DFT results

DFT-r2SCAN run on LiNd₄AlO₈ (lithium neodymium aluminum oxide) in Cmmm, No. 65 finished: ΔE_f = -3.42 eV/atom
DFT-r2SCAN run on Hg₂Ga₂S₅ (mercury gallium sulfide) in C2, No. 5 finished: ΔE_f = -0.56 eV/atom
r2SCAN+rVV10 run on KSrSb (potassium strontium antimonide) in F4̄3m, No. 216 finished: ΔE_f = -0.91 eV/atom
DFT-r2SCAN run on Cu₂Ti₂GeSi in Pmn2₁, No. 31 finished: ΔE_f = -0.52 eV/atom
DFT-r2SCAN run on Hf₂Sn intermetallic in P6₃/mmc, No. 194 finished: ΔE_f = -0.32 eV/atom
DFT-r2SCAN run on B33 PtZr finished: ΔE_f = -1.21 eV/atom [experiment: formation enthalpy = -190 kJ/mol]
DFT-r2SCAN run on Mn₇Al₆B₂₈ (manganese aluminum boride) in P6/m, No. 175 finished: ΔE_f = -0.16 eV/atom
r2SCAN+rVV10 run on tin(IV) oxide in P2₁/c, No. 14 finished: ΔE_f = -1.94 eV/atom [experiment: SnO2 (rutile, P42/mnm): formation enthalpy = -138.8 kcal/mol]
r2SCAN0 run on Ba24AuZr5O36 in P-1 finished: ΔE_f = -2.95 eV/atom
r2SCAN+rVV10 run on Li₂CaBr₄ (lithium calcium bromide) in I4/mmm, No. 139 finished: ΔE_f = -1.94 eV/atom
DFT-r2SCAN run on MgSc₂HfSe₆ (magnesium scandium hafnium selenide) in R3, No. 146 finished: ΔE_f = -1.69 eV/atom
DFT-r2SCAN run on Pt₂Be intermetallic in P4/mmm, No. 123 finished: ΔE_f = -0.57 eV/atom
DFT-r2SCAN run on NpCuCsSe₂S in Cmcm, No. 63 finished: ΔE_f = -1.47 eV/atom
DFT-r2SCAN run on Ir₂Sn₃Ge (iridium tin germanide) in R3̄m, No. 166 finished: ΔE_f = -0.25 eV/atom
DFT-r2SCAN run on Ga₈SbAs₇ in F4̄3m, No. 216 finished: ΔE_f = -0.41 eV/atom
DFT-r2SCAN run on LaY₂W₂N₇ (lanthanum yttrium tungsten nitride) in Cmc2₁, No. 36 finished: ΔE_f = -1.31 eV/atom
DFT-r2SCAN run on Pt4Ag4Ga in P-3m1 finished: ΔE_f = -0.20 eV/atom
DFT-r2SCAN run on CdLiNaGeO₄ in Pc, No. 7 finished: ΔE_f = -1.84 eV/atom
HSEsol run on InMg₁₁Se₈S₄ in P1, No. 1, no spin finished: ΔE_f = -1.35 eV/atom
DFT-r2SCAN run on Ni2SiTe in R3m finished: ΔE_f = -0.30 eV/atom
r2SCAN+rVV10 run on Bi₂Sn₂Se₅ (bismuth tin selenide) in P2₁/m, No. 11 finished: ΔE_f = -0.42 eV/atom
HSE06+D3 run on CrAlSb₂ (chromium aluminum antimonide) in Imm2, No. 44 finished: ΔE_f = -0.10 eV/atom
r2SCAN+rVV10 run on CsY₃In₂Se₆ (cesium yttrium indium selenide) in P1̄, No. 2 finished: ΔE_f = -1.69 eV/atom
DFT-r2SCAN run on hP12-tungsten diboride finished: ΔE_f = -0.33 eV/atom